{"compound": "bare (010) surface of NiSi (space group Pnma, b < a and b < c)", "system": "Si atom (in SiH3; bonded to 3 H, and to 2 Ni and Si of the surface) of reacted SiH4 (split into SiH3 (on Ni and Si) and H (on Si)), coverage = 0.89/nm2", "method": "RPBE ΔSCF on r2SCAN+rVV10 geometries", "remark": "its lab check passed, but had no case like this; the thin slab distorts; the surface is metastable, as it has a lower form; other products may be lower", "Si 2p3/2 XPS peak position on a Fermi-referenced binding-energy scale calibrated with one measured line [eV]": 100.15, "Si 2p3/2 chemical shift referenced to the substrate's own Si 2p3/2 line [eV]": 0.47}
{"compound": "SiO2 (amorphous, Si-CH3 coverage 4.1 nm⁻²)", "system": "surface Si atom (bonded to 4 O; 2.2 Å below the adsorbate-free surface's top heavy atom) beside reacted acetylacetone (enol) (turned into C6H11O2 (with CH3 from the slab, on Si)), coverage = 0.69/nm2", "method": "PBEsol ΔSCF on r2SCAN+rVV10 geometries", "remark": "its lab check passed, but had no case like this; one small patch, and a learned potential made the glass; other products may be lower", "Si 2p3/2 XPS peak position on a binding-energy scale zeroed at the adsorbate-free surface's vacuum level and calibrated with one measured line [eV]": 107.68, "Si 2p3/2 chemical shift referenced to the substrate's own Si 2p3/2 line [eV]": -0.15}
{"compound": "bare (0001)-oriented ruthenium surface", "system": "Si atom (in C2H6ClSi; bonded to 2 C and Cl, and to 2 Ru of the surface) of reacted SiMe2Cl2 (split into C2H6ClSi (on Ru) and Cl (on Ru)), coverage = 0.99/nm2", "method": "PBEsol ΔSCF on r2SCAN+rVV10 geometries", "remark": "its lab check passed, but had no case like this; other products may be lower", "Si 2p3/2 XPS peak position on a Fermi-referenced binding-energy scale calibrated with one measured line [eV]": 100.19}
{"compound": "clean Si(100)-p(2×2) surface with asymmetric dimers", "system": "surface Si atom (bonded to 3 Si, and to O of the adsorbate; 0.5 Å below the adsorbate-free surface's top heavy atom) beside intact adsorbed Mo(CO)6, coverage = 0.85/nm2", "method": "HSE06 ΔSCF on r2SCAN+rVV10 geometries", "remark": "its lab check passed, but had no case like this; at best metastable, as a reacted form is lower", "Si 2p3/2 XPS peak position on a binding-energy scale zeroed at the adsorbate-free surface's vacuum level and calibrated with one measured line [eV]": 104.99, "Si 2p3/2 chemical shift referenced to the substrate's own Si 2p3/2 line [eV]": 0.69}
{"compound": "a-Si3N4 with 4.3 NH2/nm² and 4.3 NH/nm²", "system": "surface Si atom (bonded to 4 N; 3.6 Å below the adsorbate-free surface's top heavy atom) beside intact adsorbed Mo(NMe2)4, coverage = 0.86/nm2", "method": "r2SCAN ΔSCF on r2SCAN+rVV10 geometries", "remark": "its lab check passed, but had no case like this; one small patch, and a learned potential made the glass; the surface is metastable, as it has a lower form; partly dissociated, with a bond stretched by over 18%; a bond of the surface opens", "Si 2p3/2 XPS peak position on a binding-energy scale zeroed at the adsorbate-free surface's vacuum level and calibrated with one measured line [eV]": 105.37, "Si 2p3/2 chemical shift referenced to the substrate's own Si 2p3/2 line [eV]": 0.13, "initial-state part of BE(Si 2p3/2) − BE(substrate Si 2p3/2) [eV]": 0.21, "Si 2p3/2 core-level shift from the substrate line (final-state part only) [eV]": -0.08}
{"compound": "hydroxylated monoclinic ZrO2(-111), with 4.5 bridging OH per nm²", "system": "Si atom (in Cl2HSi; bonded to H and 2 Cl, and to 2 O of the surface) of reacted SiHCl3 (split into Cl2HSi (on O and Zr) and Cl (on Zr)), coverage 0.75 per nm²", "method": "HSE06 ΔSCF on r2SCAN+rVV10 geometries", "remark": "its lab check passed, but had no case like this; other products may be lower", "Si 2p3/2 XPS peak position on a binding-energy scale zeroed at the adsorbate-free surface's vacuum level and calibrated with one measured line [eV]": 107.17}
{"compound": "clean CoSi2(111) surface with Si–Co–Si trilayer termination", "system": "surface Si atom (bonded to 3 Co and 3 Si, and to O of the adsorbate; 0.1 Å above the adsorbate-free surface's top heavy atom) beside intact adsorbed acetone, coverage = 0.91/nm2", "method": "PBEsol ΔSCF on r2SCAN+rVV10 geometries", "remark": "its lab check passed, but had no case like this; a bond of the surface opens", "Si 2p3/2 XPS peak position on a Fermi-referenced binding-energy scale calibrated with one measured line [eV]": 99.61, "Si 2p3/2 chemical shift referenced to the substrate's own Si 2p3/2 line [eV]": 0.04}
{"compound": "clean p(2×2)-reconstructed Si0.5Ge0.5(100) surface with asymmetric dimers", "system": "surface Si atom (bonded to Si and 2 Ge, and to Cl of the adsorbate; 0.5 Å below the adsorbate-free surface's top heavy atom) beside reacted SiMe3Cl (split into C3H9Si (on Ge) and Cl (on Si)), coverage = 0.82/nm2", "method": "PBEsol ΔSCF on r2SCAN+rVV10 geometries", "remark": "its lab check passed, but had no case like this; one random arrangement of the alloy; other products may be lower", "Si 2p3/2 XPS peak position on a binding-energy scale zeroed at the adsorbate-free surface's vacuum level and calibrated with one measured line [eV]": 105.00, "Si 2p3/2 chemical shift referenced to the substrate's own Si 2p3/2 line [eV]": 0.71}
{"compound": "bare (001) surface of C54-TiSi2", "system": "surface Si atom (bonded to 2 Si and 4 Ti, and to S of the adsorbate; 0.2 Å above the adsorbate-free surface's top heavy atom) beside reacted SF6 (split into F3S (on Si) and 3 × F (on Ti)), coverage = 0.64/nm2", "method": "PBEsol ΔSCF on r2SCAN+rVV10 geometries", "remark": "its lab check passed, but had no case like this; the thin slab distorts; the surface is metastable, as it has a lower form; other products may be lower", "Si 2p3/2 XPS peak position on a Fermi-referenced binding-energy scale calibrated with one measured line [eV]": 99.39, "Si 2p3/2 chemical shift referenced to the substrate's own Si 2p3/2 line [eV]": 0.23}
{"compound": "gaseous silicon dichloride (SiCl2)", "system": "Si atom (bonded to 2 Cl), isolated-molecule calculation", "method": "r2SCAN ΔSCF on r2SCAN+rVV10 geometries", "Si 2p3/2 binding energy (referenced to the vacuum level, calibrated to one measured line) [eV]": 109.23, "silicon 2p3/2 core-electron binding energy shift (ΔCEBE) from Si bonded to 4 H in gaseous SiH4 [eV]": 2.13, "Si 2p3/2 BE shift, initial-state part (reference: Si bonded to 4 H in gas-phase SiH4) [eV]": 2.31, "Si 2p3/2 BE shift due to final-state effects, referenced to Si with 4 bonded H neighbors in SiH4 vapor [eV]": -0.18}
{"compound": "GaN(0001) slab with a mixed top termination of 75% Ga–OH and 25% Ga–H2O", "system": "Si atom (in C3H9Si; bonded to 3 C, and to O of the surface) of the adsorbed product of the step O-H* + SiMe3(NMe2) → O-SiMe3* + HNMe2, coverage = 0.95/nm2", "method": "r2SCAN ΔSCF on r2SCAN+rVV10 geometries", "remark": "its lab check passed, but had no case like this; the slab has an unscreened polarization field; the surface is metastable, as it has a lower form; the slab's own field lowers the top's lines by roughly 0.2 eV against the substrate's; the product may have lower forms", "Si 2p3/2 XPS peak position on a binding-energy scale zeroed at the adsorbate-free surface's vacuum level and calibrated with one measured line [eV]": 105.29}